Computed values

compound, system, theory, remark, result
O dangling bond (backed by one Si) near the interface of SiO2 on Si0.75Ge0.25(001) strained to Si, "5.3 Å into the amorphous SiO2 from interface 1, total charge 0, reaction: O-H → bare O + H on a nearby anion", HSE06 + transition-state theory with a kT/h prefactor, one path at one site in one model; not checked against measurements, "decadic logarithm of the forward rate constant in 1/s, corrected for zero-point energy, at 125 °C -22.9; decadic logarithm of the forward rate constant in 1/s, corrected for zero-point energy, at 400 °C -8.1; common logarithm of the zero-point-corrected back-reaction rate in s⁻¹ at 125 °C 8.5; common logarithm of the zero-point-corrected back-reaction rate in s⁻¹ at 400 °C 10.5"
near-interface Si dangling bond with three C neighbours in SiO2 on the polar 4H-SiC surfaces, "0.8 Å into the 4H-SiC from interface 1, the Si face, (0001), of 4H-SiC against SiO2, total charge 0, reaction: Si-H → bare Si + H in a nearby bond", RPBE + transition-state theory with a kT/h prefactor, one path at one site in one model; the bonds that change differ from those named; the reactants have a lower arrangement; a lower spin state wasn't relaxed; the same calculation in HSE06 missed its lab check, "decadic logarithm of the forward rate constant in 1/s, corrected for zero-point energy, at 125 °C -35.8; decadic logarithm of the forward rate constant in 1/s, corrected for zero-point energy, at 400 °C -15.7"
O vacancy near the SiO2/Si(001) interface (model 2), "1.4 Å into the amorphous SiO2 from interface 1, total charge +1, reaction: Si-H-Si → Si-Si + H on a nearby anion", HSE06 + transition-state theory with a kT/h prefactor, one path at one site in one model; not checked against measurements, "decadic logarithm of the forward rate constant in 1/s, corrected for zero-point energy, at 125 °C -11.6; decadic logarithm of the forward rate constant in 1/s, corrected for zero-point energy, at 400 °C -1.3; common logarithm of the zero-point-corrected back-reaction rate in s⁻¹ at 125 °C -4.8; common logarithm of the zero-point-corrected back-reaction rate in s⁻¹ at 400 °C 2.6"
an O vacancy near the interface of amorphous SiO2 on amorphous InGaZnO4, "1.2 Å into the amorphous InGaZnO4 from interface 2, total charge +1, reaction: H in the O vacancy → the vacancy + H on a nearby anion", HISS + transition-state theory with a kT/h prefactor, one path at one site in one model; not checked against measurements, "decadic logarithm of the forward rate constant in 1/s, corrected for zero-point energy, at 125 °C 0.3; decadic logarithm of the forward rate constant in 1/s, corrected for zero-point energy, at 400 °C 5.7"